First-principles data

Fe4Sr2GeP3 (space group P4mm) was studied in DFT-r2SCAN, where its site magnetic moment (max.) equals 2.54 μ_B, its magnetisation μ_0M equals 0.00 T, its abs((N_↑ − N_↓)/(N_↑ + N_↓)) at E_F equals 0.00 % and its magnetic energy difference ΔE = E_other − E_FM (lowest-energy other order) equals -136 meV per magnetic atom.
Within r2SCAN+U, SrFeSbO5 (space group C2/c) is found to have an enthalpy of formation of -2.18 eV/atom.
Within DFT-r2SCAN, GaHf3C (space group Cmcm) is found to have a shear modulus G of 110 GPa and a Young's modulus (Y) of 267 GPa.
TaSb2 (space group C2/m) was studied in the RPA on a reaction (on r2SCAN's orbitals), where its RPA energy released on N2 uptake equals 3.43 eV per molecule.
Within r2SCAN+U+rVV10, TaO5P (space group Pnma) (spin-paired calculation) is found to have an enthalpy of formation of -2.87 eV/atom.
CaSO4 (space group Pnma) was studied in DFT-r2SCAN, where its shear modulus G equals 26 GPa and its Young's modulus (Y) equals 64 GPa. In experiments on CaSO4 (anhydrite, Cmcm), the shear modulus is 33.6 GPa (isotropic polycrystalline average) and the Young's modulus is 79 GPa.
Cr8NiCu3S16 (space group R3m) was studied in DFT-r2SCAN, where its total magnetic moment per atom equals 0.69 Bohr magnetons per atom.
Zn4TeSe3 (space group I-42m) was studied in DFT-r2SCAN, where its volume equals 24.1 Å3/atom.
Sb4As2Se3 (space group C2/m) was studied in DFT-HSE06, where its calculated bandgap equals 0.00 eV.
The (100) surface of Lu2MnSe4 (space group Fd-3m) was studied in DFT-r2SCAN, where its surface energy per unit area equals 0.57 J m-2.
Within DFT-r2SCAN, PdDy2Ge (space group P21/m) is found to have a compression modulus of 88 GPa.
Within DFT-r2SCAN, IrCaNaH6 (space group F-43m) is found to have a density of 4.70 g/cm3, a formation energy ΔE_cp relative to the most competing phases of -59 meV atom⁻¹ and an atomization energy per atom of 3.35 eV/atom.
Within DFT-r2SCAN, the V3O5 (310) surface (space group P2/c) is found to have a surface energy per unit area of 1.21 J m-2.
FeCo3Al2 (space group P-3m1) was studied in DFT-r2SCAN, where its site magnetic moment (max.) equals 2.90 μ_B, its magnetisation μ_0M equals 0.88 T, its abs((N_↑ − N_↓)/(N_↑ + N_↓)) at E_F equals 29 % and its magnetic energy difference ΔE = E_other − E_FM (lowest-energy other order) equals 59 meV per magnetic atom.
PKU-5 (Al4B6O15) was studied in evGW0 from r2SCAN, where its minimum direct band gap (evGW0) equals 9.93 eV.
Within DFT-r2SCAN, the (20-23) surface of TlSc4S3 (space group P63/mmc) is found to have a surface energy per unit area of 1.08 J m-2.
The (213) surface of ZnIn2SnP4 (space group I-4) was studied in DFT-r2SCAN, where its surface energy per unit area equals 0.89 J m-2.
Within DFT-r2SCAN, RuNiSc (space group Imma) is found to have a total magnetic moment per atom of 0.00 Bohr magnetons per atom.
Within DFT-r2SCAN, Rb2GeTeO6 (space group Imma) is found to have a density of 5.56 g/cm3, a formation energy ΔE_cp relative to the most competing phases of 174 meV atom⁻¹ and an atomization energy per atom of 3.93 eV/atom.
Within DFT-r2SCAN, Sc2TeSe2 (space group Fddd) is found to have a shear modulus G of 31 GPa and a Young's modulus (Y) of 77 GPa.
Within r2SCAN+U, Mn2Sr2O5 (space group Pbam) is found to have a total magnetic moment per atom of 0.00 Bohr magnetons per atom.
Ga3Fe2Mn (space group Cmmm) was studied in DFT-r2SCAN, where its volume equals 13.2 Å3/atom.
Within DFT-r2SCAN, ZrWO4 (space group I41/amd) is found to have a volume of 10.5 Å3/atom.
Within DFT-r2SCAN, CdAg2GeSe4 (space group I-4) is found to have a total magnetic moment per atom of 0.00 Bohr magnetons per atom.